RPBE ΔSCF on r2SCAN+rVV10 geometries gives a surface Ru atom (bonded to 6 Al and 4 Ru, and to O of the adsorbate; level with the adsorbate-free surface's top heavy atom) beside intact adsorbed MoOCl4 on pristine RuAl(110) (adsorbed at an areal density of 1.00/nm²) (remark: its lab check passed, but had no case like this; at best metastable, as a reacted form is lower) a binding energy offset of the ruthenium 3d5/2 photoemission peak from the substrate's own peak of -0.15 eV.